{"formula": "transition state of the gas-phase ligand exchange Co(EtCp)2 + AlH3 → CoH(EtCp) + AlH2(EtCp)", "case": "doublet path, step 1 of 2", "xc": "ωB97X-D3(BJ)", "r(Al–C) for the bond made in the reaction [Å]": 2.26, "Mayer bond order of the Al–C bond formed in the reaction": 0.49}